formula	case	theory	remark	result
amorphous Al2O3 with 7.2 OH per nm²	reaction SiCl4 → SiCl3* + Cl*, 1.11 nm² cell, gas at 10 Pa	transition-state theory on rev-vdW-DF2//r2SCAN+rVV10	this method missed its lab check on sticking probabilities; a higher saddle may lie on the way; a product has no bond to the surface, and might desorb; includes a surface proton's move; one patch of a glass that a learned potential made; other bonds change too; the product can fall back, so it assumes a further step that takes 1 s; the slab has a lower form; with estimated vibrations	common logarithm of the net per-site reaction rate in s⁻¹ at 150 °C, competition from other reactions ignored -3.5; common logarithm of the net per-site reaction rate in s⁻¹ at 250 °C, competition from other reactions ignored -5.4; common logarithm of the net per-site reaction rate in s⁻¹ at 350 °C, competition from other reactions ignored -6.7; common logarithm of the net per-site reaction rate in s⁻¹ at 450 °C, competition from other reactions ignored -7.6
reaction MoF$_5$* + Al* → MoF$_4$* + AlF* on the Mo(110) surface	-	RPBE//rev-vdW-DF2	this method puts whole depositions too far uphill	ΔE of reaction with adsorbates at infinite separation -1.39 eV
the reaction Si2H6* → SiH3SiH2* + H* on Si-terminated tetragonal MoSi2(112)	-	RPBE//rev-vdW-DF2	the reactant is unbound in this method, so this means little	intrinsic activation energy of the surface step, from the adsorbed reactant 0.47 eV
gaseous MgH(NEtMe)	name: (ethylmethylamido)hydridomagnesium	binary-encounter-Bethe (BEB) theory on Hartree-Fock orbitals with an ωB97M-V threshold	not checked against measurements	electron-impact TICS at 50 eV 13.5 Å²; electron-impact TICS at 70 eV 14.0 Å²; electron-impact TICS at 100 eV 13.4 Å²; electron-impact TICS at 200 eV 10.4 Å²; electron-impact TICS at 500 eV 5.97 Å²; electron-impact TICS at 1000 eV 3.59 Å²
hydroxylated monoclinic HfO$_2$(-111) surface (2.3 terminal OH/nm², 2.3 bridging OH/nm²)	Hf atom (in C9H21HfO3; bonded to 3 O, and to 2 O of the surface) of the adsorbed product of the step O-H* + Hf(OiPr)4 → O-Hf(OiPr)3* + iPrOH, adsorbate coverage of 0.76 per nm²	PBEsol ΔSCF on r2SCAN+rVV10 geometries	its lab check passed, but had no case like this; the product may have lower forms; less sure for a transition metal in a compound	Hf 4f7/2 BE shift from the substrate signal -0.06 eV
2H-MoSe$_2$	P at an interstitial site (P$_{i}$)	HSE	a lower state may be missing; this method missed its lab check on levels	emission bandwidth at room temperature for electron capture by a center of charge 0 0.17 eV
gas-phase ion-pair formation e⁻ + InH2(NEtMe) → InH(NEtMe)⁺ + H⁻ + e⁻	-	PBE0-D3(BJ)//ωB97X-D3(BJ)	not checked against measurements	thermochemical onset at 0 K 8.55 eV
Ru(0001) (clean surface)	reaction C5H14NSi* + H2O → SiMe3(NMe2) + OH* at a full inhibitor layer of (dimethylamino)trimethylsilane (bound by SiMe3(NMe2) → SiC5H14N* + ½ H2; 1.9 per nm²), in-plane cell area 1.57 nm², pressure of the gas 10 Pa	transition-state theory on optB88-vdW//r2SCAN+rVV10	r2SCAN+rVV10 missed its lab check on layers' densities and losses	Arrhenius activation energy of the reaction from the adsorbed state at 250 °C 0.77 eV; log10(k/s⁻¹) from the adsorbed state at 250 °C 5.8; log k$_b$ (base 10, backward reaction, s⁻¹) at 250 °C 4.5; Arrhenius-form activation energy for release of the gaseous product from the surface at 250 °C 1.00 eV; log10 of the first-order rate constant for desorption of the gaseous product in s⁻¹ at 250 °C 9.2; log10 γ (γ = reaction probability per collision) at 250 °C -7.0
SiO$_2$(101) surface (α-cristobalite) bearing 4.9 OH/nm² as single silanols	reaction O-H* + SiMe2(NMe2)2 → O-SiMe(NMe2)2* + CH4 (first ligand exchange), in-plane supercell area 1.63 nm²	r2SCAN+rVV10	-	Bader net atomic charge on the reacting O atom, transition state -1.58 e; Bader net atomic charge on the reacting H atom, transition state 0.19 e; Bader net atomic charge on the reacting Si atom, transition state 3.00 e; Bader net atomic charge on the reacting C atom, transition state -0.35 e
H-covered Si(111) with one adatom bound to each topmost Si	etch step (*Si)Si(OH)3 + HF(g) → *SiH + SiF(OH)3(g) (HF breaking the last Si-Si back bond), A$_{cell}$ = 1.15 nm²	transition-state theory on rev-vdW-DF2//r2SCAN+rVV10	r2SCAN+rVV10 missed its lab check on barriers	log₁₀ of the barrier-crossing rate (s⁻¹ per free site) from the gas phase at 25 °C and 1 Torr -14.0; log₁₀ of the barrier-crossing rate (s⁻¹ per free site) from the gas phase at 250 °C and 1 Torr -7.2; log₁₀ of the barrier-crossing rate (s⁻¹ per free site) from the gas phase at 600 °C and 1 Torr -3.5; base-10 logarithm of the first-order rate constant in s⁻¹ for reaction of the adsorbed reactant at 25 °C -11.8; base-10 logarithm of the first-order rate constant in s⁻¹ for reaction of the adsorbed reactant at 250 °C -1.6; base-10 logarithm of the first-order rate constant in s⁻¹ for reaction of the adsorbed reactant at 600 °C 3.9
InGaZnO$_4$ (amorphous, quench rate = 3 K/ps)	Ga atom (bonded to 4 O at 1.85 to 1.89 Å) (the lower in coupling of 2 such), sample 5, generated by quenching, no defect introduced	r2SCAN with semicore states	such values missed their lab check; a learned potential made the glass	⁷¹Ga quadrupolar coupling constant C_Q -11.0 MHz
bare Ir(111) slab	surface Ir atom (bonded to 9 Ir, and to Cl of the adsorbate; level with the adsorbate-free surface's top heavy atom; one of 3 alike) beside the adsorbed product of the step HfCl4 → HfCl3* + Cl*, adsorbate coverage of 0.98 per nm²	r2SCAN ΔSCF on r2SCAN+rVV10 geometries	its lab check passed, but had no case like this; the product may have lower forms	binding energy E$_b$ of the iridium 4f7/2 level with respect to the Fermi energy after calibration to one experimental line 60.41 eV; Ir 4f7/2 BE shift from the substrate signal -0.40 eV; initial-state contribution to the substrate-referenced iridium 4f7/2 binding-energy shift -0.38 eV; screening component of the substrate-referenced iridium 4f7/2 binding-energy shift -0.02 eV